{"compound": "Ca2PtIrO6", "space_group": "C2/m", "method": "r2SCAN", "bulk modulus [GPa]": 175}
{"compound": "KGeAs", "space_group": "P63mc", "method": "r2SCAN", "bulk modulus [GPa]": 36}